Calculated properties

reactant complex of the gas-phase abstraction Cu(dmap)2 + H → Cu(CH3N(CH2)CH2CH(CH3)O)(dmap) + H2, singlet; dmap: 1-dimethylamino-2-propoxide by r2SCAN-D4//ωB97X-D3(BJ) (remark: not checked against measurements) -> relative enthalpy at 298 K (vs. separated reactants) -107.3 kJ mol⁻¹
scission of the Si-N bond of Si(OH)3-N(SiH3)2 (a Si3N4 model cluster) by H2PO4⁻ in aqueous solution, explicit solvation by 3 further H2O, 1 mol dm⁻³ etchant, by an associative mechanism by ωB97M-V/C-PCM//B3LYP-D4 (remark: this method missed its lab check; ωB97M-V's Si-N barriers are far below those from measured etch rates) -> maximum Gibbs energy rise from the reactants or any minimum to a later transition state at 25 °C 63.3 kJ mol⁻¹, common logarithm of the transition-state theory (TST) rate per bond per second in 1 molar etchant at 25 °C 1.7